First-principles data

Calculations on H loss from adsorbed SiH3N(CH3)2 to give SiH2N(CH3)2* and H* on the Co/Si termination of CoSi(100) after preadsorption of 3.4 CO/nm² (in-plane cell area 1.17 nm²) with RPBE//rev-vdW-DF2 yield a transition-state energy referenced to the vapor-phase reactant of -0.72 eV.
Calculations on H2O* → OH* + H* on acac-precovered Ir(211) (1.6 acac/nm²) (1.82 nm² cell, acac: acetylacetonate) with r²SCAN+rVV10//rev-vdW-DF2 (remark: the same calculation in rev-vdW-DF2 missed its lab check on clean surfaces' barriers; the layer has a lower arrangement that the search missed; counts from the reactant's rearranged layer; the top may be too high, as its layer is in a higher form than the reactant's; the search may have missed a lower arrangement of the layer; any barrier to entering the layer is left out) yield a transition-state energy referenced to the vapor-phase reactant of -0.20 eV.
With RPBE//rev-vdW-DF2, we obtain for (CH3)3CNH2* → (CH3)3CNH* + H* on acac-precovered Mo(110) (2.3 acac/nm²) (1.75 nm² cell, acac: acetylacetonate) (remark: the layer has a lower arrangement that the search missed; the barrier may be too high, as the path starts above the reactants' lowest state; any barrier to entering the layer is left out) a transition-state energy referenced to the vapor-phase reactant of 2.10 eV.
With optB88-vdW//rev-vdW-DF2, we obtain for the CH3CH(CH3)OH* → CH3CH(CH3)O* + H* step on an Ru(0001) slab with 1.9 chd per nm² already adsorbed (1.59 nm² cell, chd: 1,3-cyclohexadiene) (remark: the same calculation in rev-vdW-DF2 missed its lab check on clean surfaces' barriers; any barrier to entering the layer is left out) a transition-state energy referenced to the vapor-phase reactant of -0.34 eV.
Calculations on the reaction Rh(CH2CHCHCH2)(Cp)* → Rh(CH2CHCCH2)(Cp)* + H* on Rh(111) precovered with 5.7 NH per nm² (in-plane cell area 1.57 nm²) with rev-vdW-DF2 (remark: this method missed its lab check on clean surfaces' barriers) yield a transition-state energy referenced to the vapor-phase reactant of 0.21 eV and an ETS(covered) − ETS(clean), both relative to the gas phase of 2.40 eV.
With RPBE//rev-vdW-DF2, we obtain for Ti(CH3)Cl3* → Ti(CH2)Cl3* + H* on Al-terminated Al3Ti(110) with 17.1 H nm⁻² preadsorbed (in-plane cell area 1.4 nm²) (remark: the search may have missed a lower arrangement of the layer; a lower path may have been missed; any barrier to entering the layer is left out) a transition-state energy referenced to the vapor-phase reactant of 1.44 eV.
Calculations on the reaction Mo((CH3)3CN)2(N(CH3)2)2* → Mo((CH3)3CN)(N(CH3)2)2* + (CH3)3CN* on Si-terminated tetragonal MoSi2(112) precovered with 3.6 I per nm² (1.65 nm² cell) with RPBE//rev-vdW-DF2 (remark: the surface itself rearranges) yield a transition-state energy referenced to the vapor-phase reactant of 4.24 eV.
With optB88-vdW//rev-vdW-DF2, we obtain for the reaction Ni(acac)2* → Ni(CH3C(O)CHC(CH2)O)(acac)* + H* on Ni/Si-terminated NiSi(111) precovered with 2.6 N(CH3)2 per nm² (1.54 nm² cell, acac: acetylacetonate) (remark: the same calculation in rev-vdW-DF2 missed its lab check on clean surfaces' barriers; a lower path, on which other bonds change too, may exist; only an estimate, as no saddle converged) a transition-state energy referenced to the vapor-phase reactant of 0.38 eV.
With rev-vdW-DF2, we obtain for SiH2I2(ads) → SiH2I(ads) + I(ads) on Si-terminated TaSi2(10-12), CH3-precovered at 7.9 nm⁻² (in-plane cell area 1.53 nm²) (remark: this method missed its lab check on clean surfaces' barriers; the layer has a lower arrangement that the search missed; the surface itself rearranges; a lower path, on which other bonds change too, may exist; the barrier may be too low, as DFT didn't follow the whole path) a transition-state energy referenced to the vapor-phase reactant of 1.56 eV.
Calculations on the reaction AlH2(EtCp)* → AlH(EtCp)* + H* on Al/Ru-terminated RuAl(110) with rev-vdW-DF2 (remark: this method missed its lab check; the top lies below the separated reactants or products) yield a transition-state energy referenced to the vapor-phase reactant of -4.41 eV.
Calculations on dissociation of adsorbed SiH3N(CH3)2 into adsorbed SiH2N(CH3)2 and adsorbed H on Ni-terminated δ-Ni2Si(100), axes ordered b < a < c, at a PF3 precoverage of 2.9 nm⁻² (in-plane cell area 1.05 nm²) with RPBE//rev-vdW-DF2 (remark: the layer rearranges into a higher form than its reference, and a lower one may exist) yield a transition-state energy referenced to the vapor-phase reactant of -0.39 eV and an ETS(covered) − ETS(clean), both relative to the gas phase of 0.68 eV.